DFT results

CaAu₂ZnAl₂ (P3̄m1, trigonal) was studied in r²SCAN, where its density of states at the Fermi level equals 0.27 per eV per atom.
La₂Rh₄InSn₃ (P4̄m2, tetragonal) was studied in r²SCAN, where its absolute value of the nuclear quadrupole coupling constant of indium equals 56.7 MHz and its highest In NQR frequency equals 9.46 MHz.
Within r2SCAN+U+rVV10, TlMnFe₂Br₈ (Cm, monoclinic) is found to have an atomic volume of 31 Å3/atom.
Na₂Mg₂F₇ (Fd3̄m, cubic) was studied in r²SCAN, where its volume-normalised absorption cross-section of a small spherical particle in water over 400–700 nm equals 0.66 μm²/μm³ and its volume-normalised absorption cross-section of a small spherical particle in water over 700–1350 nm equals 5.5 μm²/μm³.
Within r2SCAN+rVV10, AuInS₂ (Ibam, orthorhombic) is found to have a conduction-band effective mass of 0.41 m_0.
ScPtGaSi (Amm2, orthorhombic) was studied in r²SCAN, where its volume-normalised absorption cross-section of a small spherical particle in water over 400–700 nm equals 12 μm²/μm³ and its volume-normalised absorption cross-section of a small spherical particle in water over 700–1350 nm equals 4.2 μm²/μm³.
Sr₂Co(SeO₃)₃ (P1̄, triclinic) was studied in r2SCAN+U, where its mean Bader charge on strontium atoms equals 1.70 e, its mean Bader charge on cobalt atoms equals 1.44 e, its mean Bader charge on selenium atoms equals 2.02 e and its mean Bader charge on oxygen atoms equals -1.21 e.
Within r²SCAN, BaRh5Sb2 (Immm) is found to have an interband ε2 at 0.5 eV of 60, an interband ε2 at 0.75 eV of 43, an interband ε2 at 1 eV of 37, an interband ε2 at 1.25 eV of 37, an interband ε2 at 1.5 eV of 29 and an interband ε2 at 2 eV of 21.
C16H11ClN2O4 (P-1) was studied in r2SCAN+rVV10, where its energy above hull (E_hull) equals 347 meV atom⁻¹, its cohesive energy Ec equals 5.19 eV per atom and its density equals 1.64 g cm⁻³.
Ca2Ir5B4 (Fmmm) was studied in r²SCAN, where its R(450 nm) equals 46 %, its R(550 nm) equals 47 %, its R(633 nm) equals 45 % and its R(650 nm) equals 45 %.
La₄Se₃ (R3̄m, rhombohedral) was studied in r2SCAN+rVV10, where its log-log slope of magnetic moment versus volume equals 1.65 and its bulk modulus of elasticity equals 53.2 GPa.
Within r2SCAN+U, RbNpO2(NO3)3 (R-3c) is found to have a magnetic moment of 0.1 μB/atom.
Ti2NbFe5B2 (P4/mbm) was studied in r²SCAN, where its L* value equals 82, its a* equals -1, its CIE 1976 b* coordinate equals 2 and its chroma in the CIE L*a*b* colour space equals 3.
La₆Sb₂AsSe₃ (C2/m, monoclinic) was studied in r2SCAN+rVV10, where its Fermi-level DOS projected onto Se 4p orbitals (per eV per Se atom) equals 0.053.
TlH4Cl (C2/m) was studied in r2SCAN+rVV10 shifted to the HSE06 gap, where its direct optical absorption onset E_onset at 1 μm⁻¹ equals 3.84 eV, its calculated absorption onset energy minus bandgap equals 0.05 eV, its direct optical absorption onset E_onset at 10 μm⁻¹ equals 4.41 eV, its direct optical absorption coefficient α at λ = 589 nm equals 0.00 per μm and its theoretical maximum power conversion efficiency of a 0.5 μm thick solar cell from direct absorption equals 0.2 %.
Within r2SCAN+U, MnSnTeO₆ (P3̄1c, trigonal) is found to have a magnitude of the Mn spin magnetic moment with spin-orbit coupling of 4.36 μ_B.